Calculated properties

Crystal & Symmetry & System & Theory & Remark & Result \\
\hline
Cs2HOCl & P21/m & keeping the Rb2HOCl lattice & r²SCAN+D3(BJ)-ATM & - & lowest zone-centre optic mode frequency (negative when imaginary) 28.56 cm^-1; direction-averaged optical dielectric constant 2.795; directionally averaged long-wavelength refractive index 1.672 \\
Ni2W & Immm & - & DFT-r2SCAN & - & lowest zone-centre optic mode frequency (negative when imaginary) 140.7 cm^-1 \\
Zn3Cd2MgTe6 & Pmm2 & - & DFT-PBEsol & - & lowest zone-centre optic mode frequency (negative when imaginary) 27.51 cm^-1 \\
Nb3TaSe2 & P4mm & +3% (001) biaxial strain & r²SCAN+D3(BJ) & - & lowest zone-centre optic mode frequency (negative when imaginary) 52.35 cm^-1 \\
In6Ni2CuPd3 & R-3 & - & SevenNet-l3i5 (machine-learned potential) & - & lowest zone-centre optic mode frequency (negative when imaginary) 21.21 cm^-1 \\
CuTa3 & P4/mmm & - & DFT-r2SCAN & - & lowest zone-centre optic mode frequency (negative when imaginary) 110.6 cm^-1 \\
Ga4Al4TeSe7 & P3m1 & +1% uniaxial strain along [11-20] & r²SCAN+D3(BJ) & - & lowest zone-centre optic mode frequency (negative when imaginary) 12.73 cm^-1 \\
Al2NiPtIr2 & P4mm & - & DFT-HSE06 & - & lowest zone-centre optic mode frequency (negative when imaginary) 88.29 cm^-1 \\
ZrCuAg & P4/nmm & - & MACE-MPA-0 (machine-learned potential) & doubtful: it relaxed to a cell whose proportions differ from the given one's by over 8% & lowest zone-centre optic mode frequency (negative when imaginary) 74.70 cm^-1 \\
Ga2RhIn3 & Immm & keeping the Mg3RhGa2 lattice & MACE-MPA-0 (machine-learned potential) & doubtful: it relaxed to a cell whose proportions differ from the given one's by over 8% & lowest zone-centre optic mode frequency (negative when imaginary) 52.83 cm^-1 \\
CuCo2Y2 & Immm & - & DFT-PBEsol & - & lowest zone-centre optic mode frequency (negative when imaginary) 117.3 cm^-1 \\
Ru3WTi4 & P4/mmm & keeping the Ti4WCo3 lattice & DFT-PBEsol & - & lowest zone-centre optic mode frequency (negative when imaginary) 84.08 cm^-1 \\
ZnRh2Sc2 & Immm & - & DFT-PBEsol & - & lowest zone-centre optic mode frequency (negative when imaginary) 99.52 cm^-1; electron-phonon interaction constant lambda 0.369; electron mean free path λ (300 K) 6.340 nm \\
Ag3AuTeSe & R3 & +1.6% biaxial strain in the (0001) plane & DFT-HSE06 & - & lowest zone-centre optic mode frequency (negative when imaginary) 40.15 cm^-1 \\
Ba2GaO3Cl & P4/nmm & on the lattice of Ba2InO3Cl & r²SCAN+D3(BJ) & - & lowest zone-centre optic mode frequency (negative when imaginary) -154.4 cm^-1; direction-averaged optical dielectric constant 3.970; directionally averaged long-wavelength refractive index 1.993; Δn (ne − no) -0.115 \\
Ba2LiAuO4 & P4/mmm & - & DFT-PBEsol & - & lowest zone-centre optic mode frequency (negative when imaginary) 75.56 cm^-1 \\